Calculated properties

Within PET-MAD-S 1.6 (machine-learned potential), monoclinic TiRuCN [Cm] is found to have a cell volume per atom of 10 Å³ per atom.
Within PET-OMat-S (machine-learned potential), monoclinic Sc$_4$Ga$_3$BN$_8$ [Pm] is found to have a cell volume per atom of 12 Å³ per atom.
Within PBEsol, zinc-blende SnC is found to have a cell volume per atom of 16 Å³ per atom.
rhombohedral AlTiO3 [R-3, No. 148] was studied in PBEsol, where its cell volume per atom equals 9 Å³ per atom.